Cs2Rb2Se3S3 (Cm), (010) face, 15.9 Å film
functional: DFT-PBE
calculated smallest valence-to-conduction band gap at the same k-point: 1.040 eV

NiTiY2O6 (P21/c)
functional: r2SCAN+rVV10
remark: doubtful
conduction-band effective mass: 1.35 m_0

Nb2Ti2CN3 (Pmmm)
functional: DFT-PBEsol
unit cell dimension a: 3.062 Å
lattice constant b: 4.301 Å
c-axis lattice parameter: 6.141 Å

PbCdS2 (R-3m), Bi substituting for Pb, 1 in 7
functional: DFT-PBE
calculated maximum bandgap in the neighbourhood of the Fermi energy: 0.777 eV
calculated HOMO-LUMO gap: 0.000 eV